Relaxed structures from a DFT study of the ligand transfer F* + Ga(NMe2)3 → NMe2* + GaF(NMe2)2, which hands NMe2 to a top Al atom (originally bonded to 6 F) on α-AlF3(01-12) at its sixfold site

They can include metastable forms and reference structures, such as a clean host or a free molecule. Learned potentials proposed many of the starting structures, and made any amorphous part.

A slab (Al48C6F144GaH18N3), relaxed in r2SCAN+rVV10 with the first 56 atoms held:
220
Lattice="13.872 0 0 0.5614 13.8607 0 0 0 27.5" pbc="T T F"
F 6.68 0.451 6
F 13.616 0.451 6.001
F 3.353 3.916 6
F 10.285 3.914 6.001
F 6.958 7.379 6.001
F 13.898 7.383 6
F 3.633 10.847 6
F 10.57 10.849 6
F 1.965 0.369 7.363
F 8.901 0.369 7.363
F 3.991 1.794 7.396
F 10.927 1.794 7.397
F 5.574 3.834 7.363
F 12.509 3.834 7.362
F 0.663 5.26 7.395
F 7.6 5.259 7.396
F 2.246 7.3 7.363
F 9.181 7.299 7.362
F 4.272 8.725 7.396
F 11.207 8.725 7.395
F 5.854 10.765 7.363
F 12.791 10.765 7.363
F 0.944 12.19 7.396
F 7.88 12.19 7.396
Al 0.153 0.141 7.579
Al 7.089 0.141 7.579
Al 3.762 3.606 7.579
Al 10.697 3.606 7.58
Al 0.434 7.072 7.579
Al 7.37 7.071 7.579
Al 4.042 10.536 7.579
Al 10.978 10.537 7.579
Al 3.605 0.18 7.966
Al 10.541 0.18 7.967
Al 0.277 3.646 7.966
Al 7.214 3.645 7.967
Al 3.886 7.111 7.966
Al 10.822 7.111 7.965
Al 0.559 10.576 7.966
Al 7.494 10.576 7.966
F 6.93 1.913 8.076
F 13.866 1.913 8.076
F 2.002 3.298 8.083
F 8.938 3.297 8.086
F 3.603 5.378 8.076
F 10.539 5.378 8.075
F 5.611 6.763 8.085
F 12.546 6.763 8.082
F 7.211 8.843 8.075
F 14.147 8.843 8.077
F 2.283 10.227 8.084
F 9.219 10.228 8.083
F 3.883 12.308 8.076
F 10.819 12.308 8.077
F 5.891 13.693 8.084
F 12.827 13.693 8.084
F 4.129 3.342 9.415
F 0.81 6.803 9.421
F 7.75 6.816 9.41
F 4.421 10.274 9.425
F 11.36 10.253 9.414
F 1.107 13.73 9.418
F 11.046 3.358 9.474
F 8.007 13.767 9.477
F 3.326 0.607 9.623
F 10.233 0.606 9.609
F 6.914 4.061 9.608
F 13.843 4.07 9.613
F 3.555 7.547 9.609
F 10.501 7.511 9.617
F 7.177 10.991 9.615
F 14.113 11.004 9.614
F 11.516 12.388 10.849
F 12.412 0.587 10.857
F 0.694 2.011 10.88
F 2.119 4.073 10.883
F 4.258 5.497 10.865
F 12.661 7.518 10.862
F 5.719 7.555 10.855
F 0.939 8.946 10.874
F 7.882 8.952 10.89
F 2.408 10.997 10.871
F 9.347 10.985 10.868
F 4.568 12.418 10.889
F 5.48 0.617 10.984
F 7.607 2.013 10.977
F 9.074 4.061 10.97
F 11.199 5.462 10.96
Al 0.288 0.276 11.132
Al 3.868 3.75 11.126
Al 0.538 7.205 11.134
Al 7.473 7.218 11.119
Al 4.163 10.681 11.139
Al 11.096 10.66 11.124
Al 7.233 0.269 11.261
Al 10.698 0.256 11.318
Al 10.823 3.717 11.255
Al 7.334 3.76 11.324
Al 4.009 7.223 11.341
Al 0.696 10.674 11.344
Al 3.759 0.29 11.365
Al 0.41 3.741 11.35
Al 10.947 7.196 11.35
Al 7.631 10.679 11.353
F 10.441 1.992 11.645
F 3.477 2.054 11.618
F 5.573 3.434 11.574
F 12.56 3.374 11.596
F 7.06 5.535 11.551
F 14.03 5.507 11.614
F 2.256 6.896 11.612
F 9.186 6.894 11.612
F 3.76 8.985 11.615
F 10.707 8.967 11.602
F 5.875 10.344 11.62
F 12.814 10.347 11.613
F 7.376 12.415 11.624
F 14.327 12.438 11.618
F 2.561 13.813 11.611
F 9.533 13.762 11.608
F 13.843 0.748 12.875
F 3.574 4.236 12.858
F 7.14 7.656 12.856
F 14.089 7.684 12.868
F 3.836 11.15 12.875
F 10.777 11.123 12.867
F 7.047 0.582 13.032
F 7.619 3.62 13.027
F 10.668 4.071 13.023
F 11.712 13.778 13.027
F 4.126 0.013 13.085
F 0.76 3.473 13.086
F 4.391 6.955 13.065
F 11.351 6.965 13.062
F 1.09 10.392 13.065
F 8.037 10.429 13.082
F 9.168 0.64 14.432
F 2.145 0.651 14.404
F 4.304 2.185 14.411
F 0.918 5.615 14.375
F 2.367 7.595 14.409
F 9.304 7.606 14.376
F 11.479 9.049 14.422
F 4.536 9.095 14.419
F 12.937 11.008 14.389
F 5.998 11.066 14.383
F 1.251 12.534 14.387
Al 0.418 0.413 14.507
F 11.265 2.029 14.461
Al 3.96 3.913 14.505
F 5.675 4.26 14.495
F 7.859 5.645 14.515
Al 0.625 7.347 14.513
Al 7.561 7.366 14.499
Al 4.258 10.836 14.521
Al 11.189 10.767 14.502
F 8.202 12.519 14.623
F 12.674 4.067 14.656
Al 10.895 0.315 14.79
F 9.146 3.444 14.848
Al 7.426 3.891 14.827
Al 3.915 0.42 14.902
Al 7.404 0.447 14.867
F 6.987 2.174 14.873
Al 10.899 3.772 14.857
Al 0.57 3.871 14.926
Al 4.127 7.348 14.901
Al 11.06 7.296 14.877
Al 0.833 10.789 14.891
Al 7.749 10.793 14.917
F 2.357 3.513 15.036
F 10.696 5.547 15.038
F 12.67 0.036 15.104
F 5.657 0.066 15.118
F 3.756 5.557 15.122
F 5.927 7.034 15.088
F 12.877 7.007 15.106
F 0.502 8.993 15.135
F 7.427 8.993 15.083
F 2.628 10.49 15.103
F 9.573 10.469 15.137
F 11.104 12.419 15.115
F 0.276 2.041 15.172
F 4.119 12.469 15.151
F 10.676 0.6 16.522
F 3.579 0.855 16.483
F 7.326 4.109 16.505
F 0.55 4.351 16.531
F 10.771 7.699 16.475
F 3.849 7.758 16.492
F 7.336 10.982 16.528
F 0.518 11.237 16.467
N 7.878 0.719 16.8
N 10.716 3.381 16.81
H 9.59 12.776 16.946
H 12.449 2.138 16.955
H 6.403 2.214 17.222
H 9.29 4.928 17.191
Ga 9.45 1.89 17.339
H 5.865 0.542 17.482
C 11.987 2.973 17.475
H 12.681 3.809 17.472
H 10.979 5.387 17.485
H 7.927 12.654 17.512
C 8.802 13.297 17.481
C 6.703 1.232 17.576
C 10.248 4.583 17.569
H 11.792 2.684 18.511
H 9.13 13.494 18.503
H 6.969 1.3 18.632
H 10.144 4.325 18.625
H 10.995 0.29 19.182
N 9.541 1.81 19.175
H 8.096 3.307 19.493
C 10.399 0.885 19.878
C 8.731 2.62 20.057
H 9.824 0.184 20.503
H 11.101 1.41 20.546
H 8.072 2.005 20.69
H 9.352 3.225 20.735

A slab (Al48C6F144GaH18N3), relaxed in r2SCAN+rVV10 with the first 56 atoms held:
220
Lattice="13.872 0 0 0.5614 13.8607 0 0 0 27.5" pbc="T T F"
F 6.68 0.451 6
F 13.616 0.451 6.001
F 3.353 3.916 6
F 10.285 3.914 6.001
F 6.958 7.379 6.001
F 13.898 7.383 6
F 3.633 10.847 6
F 10.57 10.849 6
F 1.965 0.369 7.363
F 8.901 0.369 7.363
F 3.991 1.794 7.396
F 10.927 1.794 7.397
F 5.574 3.834 7.363
F 12.509 3.834 7.362
F 0.663 5.26 7.395
F 7.6 5.259 7.396
F 2.246 7.3 7.363
F 9.181 7.299 7.362
F 4.272 8.725 7.396
F 11.207 8.725 7.395
F 5.854 10.765 7.363
F 12.791 10.765 7.363
F 0.944 12.19 7.396
F 7.88 12.19 7.396
Al 0.153 0.141 7.579
Al 7.089 0.141 7.579
Al 3.762 3.606 7.579
Al 10.697 3.606 7.58
Al 0.434 7.072 7.579
Al 7.37 7.071 7.579
Al 4.042 10.536 7.579
Al 10.978 10.537 7.579
Al 3.605 0.18 7.966
Al 10.541 0.18 7.967
Al 0.277 3.646 7.966
Al 7.214 3.645 7.967
Al 3.886 7.111 7.966
Al 10.822 7.111 7.965
Al 0.559 10.576 7.966
Al 7.494 10.576 7.966
F 6.93 1.913 8.076
F 13.866 1.913 8.076
F 2.002 3.298 8.083
F 8.938 3.297 8.086
F 3.603 5.378 8.076
F 10.539 5.378 8.075
F 5.611 6.763 8.085
F 12.546 6.763 8.082
F 7.211 8.843 8.075
F 14.147 8.843 8.077
F 2.283 10.227 8.084
F 9.219 10.228 8.083
F 3.883 12.308 8.076
F 10.819 12.308 8.077
F 5.891 13.693 8.084
F 12.827 13.693 8.084
F 4.142 3.33 9.412
F 0.815 6.818 9.409
F 7.745 6.808 9.42
F 4.42 10.265 9.426
F 11.354 10.277 9.428
F 8.004 13.733 9.412
F 11.05 3.37 9.477
F 1.046 13.776 9.474
F 3.337 0.606 9.616
F 10.293 0.616 9.617
F 13.824 4.014 9.614
F 6.911 4.087 9.611
F 3.559 7.538 9.611
F 10.498 7.526 9.613
F 7.185 11.005 9.615
F 14.126 10.952 9.626
F 2.123 4.054 10.835
F 5.467 0.61 10.95
F 7.594 2.024 10.858
F 4.264 5.472 10.87
F 11.2 5.485 10.95
F 5.722 7.529 10.852
F 12.662 7.555 10.864
F 7.879 8.953 10.871
F 2.415 10.968 10.9
F 9.35 11.011 10.9
F 4.604 12.395 10.889
F 11.518 12.411 10.892
F 0.685 1.997 11.042
F 9.064 4.082 10.965
F 0.955 8.927 10.952
Al 7.215 0.279 11.129
F 12.409 0.6 11.089
Al 3.865 3.729 11.122
Al 0.537 7.194 11.123
Al 7.473 7.215 11.132
Al 4.168 10.664 11.145
Al 11.105 10.679 11.149
Al 0.301 0.238 11.258
Al 0.411 3.748 11.341
Al 10.818 3.742 11.253
Al 7.338 3.756 11.339
Al 4.013 7.199 11.337
Al 10.944 7.221 11.343
Al 7.633 10.68 11.348
Al 3.751 0.264 11.358
Al 10.667 0.281 11.356
Al 0.697 10.656 11.379
F 13.994 5.51 11.52
F 2.599 13.724 11.541
F 9.476 13.777 11.508
F 3.479 2.031 11.614
F 10.397 2.028 11.63
F 5.578 3.419 11.586
F 12.555 3.401 11.641
F 7.074 5.522 11.608
F 2.26 6.861 11.596
F 9.183 6.905 11.614
F 3.776 8.961 11.624
F 10.687 8.989 11.604
F 5.883 10.335 11.619
F 12.812 10.323 11.632
F 7.369 12.441 11.622
F 14.299 12.388 11.6
F 7.06 0.753 12.887
F 3.545 4.19 12.864
F 14.094 7.527 12.891
F 7.123 7.698 12.862
F 3.857 11.135 12.886
F 10.824 11.155 12.904
F 0.238 0.465 13.023
F 10.607 4.118 13.008
F 11.34 6.997 13.05
F 4.069 0.007 13.102
F 7.654 3.479 13.053
F 0.879 3.75 13.058
F 4.414 6.906 13.054
F 1.067 10.437 13.124
F 8.028 10.386 13.067
F 11.337 13.835 13.103
F 2.369 7.495 14.328
F 8.238 12.535 14.339
F 4.253 2.133 14.435
F 11.165 2.085 14.427
F 5.679 4.125 14.398
F 7.823 5.645 14.415
F 9.277 7.652 14.352
F 4.554 9.05 14.382
F 11.484 9.091 14.396
F 6.015 11.026 14.41
Al 3.949 3.863 14.508
F 12.683 4.244 14.471
Al 0.622 7.298 14.548
Al 7.546 7.378 14.506
Al 4.272 10.789 14.526
Al 7.333 0.402 14.552
Al 11.204 10.818 14.555
F 12.95 11.031 14.568
F 2.157 0.643 14.723
F 0.09 2.13 14.663
Al 10.935 3.857 14.819
F 1.277 12.461 14.764
F 13.092 13.779 14.765
Al 0.376 0.374 14.876
Al 10.844 0.37 14.902
F 9.045 0.637 14.908
Al 0.516 3.82 14.862
Al 7.434 3.873 14.865
F 0.924 5.598 14.888
Al 4.126 7.311 14.872
Al 11.03 7.358 14.854
Al 7.785 10.807 14.885
Al 3.924 0.366 14.954
F 9.176 3.529 14.977
F 10.631 5.621 15.016
Al 0.86 10.724 14.999
F 6.277 13.841 14.992
F 7.081 2.059 15.098
F 2.321 3.524 15.117
F 3.812 5.505 15.125
F 5.924 7.036 15.109
F 12.834 7.027 15.086
F 0.526 8.927 15.086
F 2.671 10.408 15.127
F 9.572 10.467 15.104
F 7.425 9.015 15.155
F 4.148 12.42 15.182
F 11.037 12.445 15.239
F 3.774 7.733 16.445
F 10.738 7.783 16.448
F 7.153 4.267 16.467
F 7.513 11.297 16.456
F 3.989 0.78 16.571
F 11.078 0.784 16.584
F 0.209 3.647 16.574
F 0.587 10.793 16.645
N 11.281 3.589 16.744
N 0.097 0.724 16.81
H 12.576 5.3 16.871
H 1.815 1.989 17.018
H 9.579 2.333 17.138
H 13.193 12.942 17.127
Ga 12.621 2.176 17.282
H 9.318 4.055 17.422
C 11.748 4.85 17.406
H 10.929 5.566 17.442
H 2.045 0.323 17.535
C 1.339 1.151 17.514
C 10.038 3.242 17.509
H 0.985 12.658 17.622
C 14.064 13.399 17.584
H 12.06 4.633 18.429
H 1.106 1.426 18.545
H 10.29 3.113 18.563
H 13.823 13.699 18.605
N 12.609 2.222 19.127
H 11.069 0.802 19.309
H 0.279 3.643 19.28
C 11.725 1.412 19.932
C 13.497 3.043 19.916
H 12.282 0.728 20.593
H 11.084 2.03 20.581
H 0.268 2.438 20.575
H 12.939 3.737 20.565

A slab (Al48C6F144GaH18N3), relaxed in r2SCAN+rVV10 with the first 56 atoms held:
220
Lattice="13.872 0 0 0.5614 13.8607 0 0 0 27.5" pbc="T T F"
F 6.68 0.451 6
F 13.616 0.451 6.001
F 3.353 3.916 6
F 10.285 3.914 6.001
F 6.958 7.379 6.001
F 13.898 7.383 6
F 3.633 10.847 6
F 10.57 10.849 6
F 1.965 0.369 7.363
F 8.901 0.369 7.363
F 3.991 1.794 7.396
F 10.927 1.794 7.397
F 5.574 3.834 7.363
F 12.509 3.834 7.362
F 0.663 5.26 7.395
F 7.6 5.259 7.396
F 2.246 7.3 7.363
F 9.181 7.299 7.362
F 4.272 8.725 7.396
F 11.207 8.725 7.395
F 5.854 10.765 7.363
F 12.791 10.765 7.363
F 0.944 12.19 7.396
F 7.88 12.19 7.396
Al 0.153 0.141 7.579
Al 7.089 0.141 7.579
Al 3.762 3.606 7.579
Al 10.697 3.606 7.58
Al 0.434 7.072 7.579
Al 7.37 7.071 7.579
Al 4.042 10.536 7.579
Al 10.978 10.537 7.579
Al 3.605 0.18 7.966
Al 10.541 0.18 7.967
Al 0.277 3.646 7.966
Al 7.214 3.645 7.967
Al 3.886 7.111 7.966
Al 10.822 7.111 7.965
Al 0.559 10.576 7.966
Al 7.494 10.576 7.966
F 6.93 1.913 8.076
F 13.866 1.913 8.076
F 2.002 3.298 8.083
F 8.938 3.297 8.086
F 3.603 5.378 8.076
F 10.539 5.378 8.075
F 5.611 6.763 8.085
F 12.546 6.763 8.082
F 7.211 8.843 8.075
F 14.147 8.843 8.077
F 2.283 10.227 8.084
F 9.219 10.228 8.083
F 3.883 12.308 8.076
F 10.819 12.308 8.077
F 5.891 13.693 8.084
F 12.827 13.693 8.084
F 4.113 3.347 9.42
F 0.81 6.802 9.42
F 7.748 6.83 9.405
F 4.417 10.272 9.424
F 11.355 10.254 9.416
F 1.105 13.733 9.421
F 11.029 3.355 9.473
F 8.009 13.783 9.481
F 3.322 0.61 9.621
F 10.237 0.604 9.612
F 6.952 4.021 9.618
F 13.876 4.07 9.618
F 3.555 7.544 9.608
F 10.492 7.521 9.611
F 7.177 10.969 9.62
F 14.109 11.001 9.615
F 12.658 7.518 10.847
F 12.412 0.587 10.86
F 0.712 2.011 10.893
F 4.262 5.496 10.878
F 11.2 5.461 10.924
F 5.715 7.576 10.869
F 0.933 8.946 10.88
F 7.876 8.938 10.934
F 2.4 10.999 10.874
F 9.339 10.974 10.877
F 4.564 12.415 10.881
F 11.512 12.385 10.853
F 5.478 0.615 10.976
F 2.137 4.088 10.951
Al 0.286 0.277 11.137
F 7.625 2.016 11.081
Al 3.88 3.745 11.142
F 9.068 4.055 11.068
Al 0.531 7.203 11.132
Al 7.467 7.21 11.12
Al 4.155 10.681 11.138
Al 11.09 10.658 11.128
Al 10.839 3.715 11.249
Al 7.229 0.256 11.265
Al 10.698 0.253 11.328
Al 4.003 7.227 11.337
Al 10.943 7.192 11.335
Al 0.688 10.675 11.347
Al 3.754 0.287 11.359
Al 0.422 3.74 11.365
Al 7.323 3.765 11.36
Al 7.623 10.667 11.364
F 5.577 3.391 11.532
F 7.022 5.535 11.479
F 10.448 1.993 11.65
F 3.47 2.051 11.625
F 12.577 3.356 11.569
F 14.021 5.506 11.619
F 2.249 6.894 11.608
F 9.183 6.873 11.597
F 3.744 8.988 11.611
F 10.701 8.963 11.599
F 5.864 10.339 11.624
F 12.807 10.345 11.617
F 7.369 12.399 11.608
F 14.32 12.439 11.62
F 2.557 13.805 11.609
F 9.531 13.754 11.607
F 13.835 0.746 12.883
F 3.721 4.22 12.909
F 7.144 7.534 12.894
F 14.07 7.679 12.865
F 10.765 11.124 12.872
F 3.832 11.152 12.875
F 7.014 0.512 13.026
F 10.756 4.105 12.996
F 11.355 6.963 13.04
F 11.708 13.773 13.035
F 0.771 3.478 13.105
F 7.411 3.829 13.116
F 4.381 6.966 13.057
F 1.076 10.397 13.071
F 8.014 10.403 13.096
F 4.671 13.857 13.075
F 9.277 7.539 14.328
F 2.128 0.643 14.398
F 9.14 0.618 14.385
F 11.278 2.035 14.421
F 4.313 2.166 14.381
F 0.922 5.621 14.404
F 2.345 7.615 14.374
F 11.453 9.048 14.398
F 4.515 9.095 14.418
F 5.985 11.042 14.412
F 12.921 11.002 14.405
F 1.221 12.536 14.406
Al 0.395 0.417 14.521
Al 0.606 7.35 14.51
Al 4.241 10.834 14.523
Al 11.174 10.773 14.509
Al 3.989 3.889 14.582
Al 7.545 7.32 14.556
F 8.198 12.475 14.619
F 9.176 3.419 14.661
F 12.696 4.075 14.665
Al 10.862 0.336 14.805
F 7.001 2.124 14.787
Al 10.926 3.775 14.823
Al 11.043 7.295 14.848
Al 3.901 0.409 14.884
Al 7.388 0.388 14.851
Al 7.475 3.808 14.938
F 7.824 5.611 14.917
Al 4.089 7.357 14.884
Al 0.816 10.789 14.902
Al 7.74 10.761 14.935
Al 0.582 3.871 14.952
F 5.68 4.168 15.017
F 10.693 5.549 14.995
F 5.635 0.03 15.088
F 12.645 0.056 15.133
F 2.372 3.503 15.068
F 3.733 5.568 15.078
F 5.882 7.036 15.082
F 12.857 7.011 15.101
F 0.485 8.991 15.141
F 7.435 8.956 15.111
F 2.612 10.489 15.105
F 11.092 12.425 15.13
F 0.281 2.044 15.188
F 9.566 10.451 15.15
F 4.097 12.464 15.152
F 10.715 7.706 16.437
F 10.555 0.7 16.488
F 3.577 0.869 16.461
F 3.794 7.741 16.479
F 7.336 10.964 16.546
F 0.509 11.224 16.482
F 0.551 4.35 16.556
F 7.752 3.626 16.655
N 7.808 0.683 16.765
N 10.691 3.43 16.755
H 12.333 2.063 16.905
H 9.67 12.852 16.98
H 6.106 1.961 17.052
H 9.456 5.144 17.127
Ga 9.219 2.095 17.258
C 11.92 2.917 17.43
H 5.862 0.279 17.525
C 6.579 1.098 17.511
H 12.671 3.703 17.463
C 10.35 4.67 17.518
H 11.174 5.382 17.457
H 8.019 12.606 17.544
C 8.835 13.321 17.489
H 6.844 1.342 18.541
H 11.685 2.621 18.455
H 9.138 13.583 18.504
H 10.189 4.414 18.566
N 9.227 2.105 19.102
H 10.677 0.591 19.289
H 7.785 3.626 19.255
C 10.058 1.242 19.91
C 8.395 2.982 19.891
H 7.711 2.419 20.546
H 8.995 3.635 20.545
H 9.457 0.595 20.569
H 10.734 1.819 20.561

A slab (Al48C6F144GaH18N3), relaxed in r2SCAN+rVV10 with the first 56 atoms held:
220
Lattice="13.872 0 0 0.5614 13.8607 0 0 0 27.5" pbc="T T F"
F 6.68 0.451 6
F 13.616 0.451 6.001
F 3.353 3.916 6
F 10.285 3.914 6.001
F 6.958 7.379 6.001
F 13.898 7.383 6
F 3.633 10.847 6
F 10.57 10.849 6
F 1.965 0.369 7.363
F 8.901 0.369 7.363
F 3.991 1.794 7.396
F 10.927 1.794 7.397
F 5.574 3.834 7.363
F 12.509 3.834 7.362
F 0.663 5.26 7.395
F 7.6 5.259 7.396
F 2.246 7.3 7.363
F 9.181 7.299 7.362
F 4.272 8.725 7.396
F 11.207 8.725 7.395
F 5.854 10.765 7.363
F 12.791 10.765 7.363
F 0.944 12.19 7.396
F 7.88 12.19 7.396
Al 0.153 0.141 7.579
Al 7.089 0.141 7.579
Al 3.762 3.606 7.579
Al 10.697 3.606 7.58
Al 0.434 7.072 7.579
Al 7.37 7.071 7.579
Al 4.042 10.536 7.579
Al 10.978 10.537 7.579
Al 3.605 0.18 7.966
Al 10.541 0.18 7.967
Al 0.277 3.646 7.966
Al 7.214 3.645 7.967
Al 3.886 7.111 7.966
Al 10.822 7.111 7.965
Al 0.559 10.576 7.966
Al 7.494 10.576 7.966
F 6.93 1.913 8.076
F 13.866 1.913 8.076
F 2.002 3.298 8.083
F 8.938 3.297 8.086
F 3.603 5.378 8.076
F 10.539 5.378 8.075
F 5.611 6.763 8.085
F 12.546 6.763 8.082
F 7.211 8.843 8.075
F 14.147 8.843 8.077
F 2.283 10.227 8.084
F 9.219 10.228 8.083
F 3.883 12.308 8.076
F 10.819 12.308 8.077
F 5.891 13.693 8.084
F 12.827 13.693 8.084
F 4.136 3.341 9.423
F 11.08 3.334 9.415
F 0.81 6.801 9.423
F 7.748 6.798 9.415
F 4.418 10.269 9.418
F 11.351 10.278 9.44
F 1.102 13.73 9.415
F 8.01 13.759 9.467
F 3.318 0.607 9.62
F 10.24 0.594 9.62
F 6.895 4.057 9.615
F 13.835 4.077 9.612
F 3.565 7.534 9.614
F 10.507 7.533 9.614
F 7.187 11.004 9.611
F 14.115 11.002 9.613
F 12.404 0.601 10.862
F 0.674 2.02 10.87
F 7.604 2.013 10.934
F 2.126 4.072 10.871
F 9.063 4.062 10.873
F 4.267 5.484 10.887
F 11.209 5.476 10.868
F 5.73 7.531 10.869
F 12.67 7.519 10.881
F 0.951 8.942 10.876
F 7.881 8.939 10.851
F 2.407 10.993 10.866
F 9.355 10.989 10.903
F 4.558 12.414 10.882
F 11.516 12.406 10.922
F 5.469 0.607 10.966
Al 0.278 0.276 11.124
Al 3.875 3.743 11.14
Al 10.816 3.738 11.123
Al 0.55 7.207 11.137
Al 7.484 7.208 11.128
Al 4.161 10.675 11.132
Al 7.225 0.271 11.237
Al 11.103 10.668 11.176
Al 0.417 3.746 11.341
Al 7.343 3.744 11.346
Al 4.02 7.214 11.349
Al 10.953 7.203 11.346
Al 0.697 10.674 11.343
Al 7.632 10.668 11.338
Al 3.75 0.283 11.363
Al 10.694 0.279 11.36
F 3.479 2.049 11.617
F 10.438 2.046 11.608
F 5.585 3.43 11.612
F 12.539 3.418 11.601
F 7.092 5.513 11.594
F 14.038 5.508 11.621
F 2.265 6.888 11.616
F 9.2 6.882 11.608
F 3.767 8.975 11.612
F 10.713 8.958 11.621
F 5.872 10.341 11.593
F 12.828 10.333 11.612
F 7.382 12.418 11.625
F 14.323 12.439 11.612
F 2.55 13.818 11.6
F 9.521 13.797 11.626
F 13.845 0.755 12.859
F 3.555 4.209 12.881
F 10.526 4.195 12.862
F 7.171 7.673 12.864
F 14.109 7.674 12.877
F 3.835 11.138 12.865
F 10.835 11.103 12.923
F 7.008 0.685 12.989
F 8.005 10.326 13.036
F 4.091 0.005 13.083
F 11.133 0.083 13.081
F 0.82 3.48 13.064
F 7.71 3.516 13.059
F 4.408 6.945 13.071
F 11.334 6.889 13.066
F 1.091 10.39 13.063
F 12.669 4.131 14.341
F 11.49 9.029 14.328
F 8.191 12.48 14.276
F 9.157 0.734 14.419
F 4.243 2.156 14.434
F 7.832 5.624 14.411
F 9.323 7.547 14.439
F 2.389 7.586 14.4
F 4.545 9.078 14.42
F 5.997 11.037 14.352
F 12.962 11.032 14.431
F 1.23 12.538 14.369
Al 0.394 0.412 14.492
F 2.122 0.639 14.455
Al 3.957 3.886 14.53
Al 10.93 3.915 14.511
F 5.695 4.132 14.457
F 0.941 5.618 14.451
Al 0.651 7.36 14.522
Al 7.569 7.358 14.515
Al 4.265 10.818 14.508
F 11.251 2.173 14.619
Al 11.212 10.768 14.614
Al 7.395 0.347 14.747
Al 7.763 10.808 14.84
Al 3.909 0.39 14.926
Al 10.831 0.4 14.936
Al 0.538 3.865 14.891
Al 7.462 3.864 14.883
Al 4.149 7.337 14.908
Al 11.098 7.335 14.892
Al 0.848 10.797 14.887
F 9.281 3.61 14.997
F 9.535 10.448 15.044
F 5.659 0.063 15.06
F 12.637 0.071 15.089
F 0.223 2.057 15.102
F 7.165 2.103 15.087
F 2.328 3.566 15.122
F 3.816 5.539 15.128
F 5.942 7.029 15.107
F 12.901 7.026 15.099
F 7.439 8.994 15.12
F 2.636 10.478 15.081
F 4.124 12.444 15.147
F 11.043 12.491 15.056
F 10.817 5.533 15.169
F 0.526 9.001 15.152
H 11.393 10.2 16.431
F 7.434 11.215 16.426
F 8.44 13.839 16.401
F 3.606 0.798 16.514
F 14.034 4.224 16.477
F 7.279 4.257 16.498
F 3.835 7.75 16.49
F 10.835 7.778 16.481
F 0.607 11.262 16.479
H 9.146 2.2 16.791
N 10.603 0.641 16.882
H 10.827 2.759 17.037
H 12.327 11.635 17.023
C 10.09 1.981 17.277
C 11.561 10.925 17.31
H 12.555 1.277 17.463
H 12.906 13.378 17.461
C 11.855 0.463 17.678
H 9.207 9.73 17.734
Ga 9.811 13.244 17.719
N 10.375 11.496 17.808
H 12.018 10.21 18.006
H 7.335 1.555 18.279
H 9.933 2.011 18.357
C 9.498 10.516 18.439
H 11.619 0.502 18.745
H 8.586 10.993 18.792
N 8.508 0.082 19.229
C 7.414 1.032 19.232
H 10.002 10.038 19.289
H 6.446 0.546 19.421
H 7.561 1.788 20.015
H 10.023 12.528 20.456
C 9.206 13.251 20.494
H 8.29 12.711 20.778
H 8.864 0.101 21.302
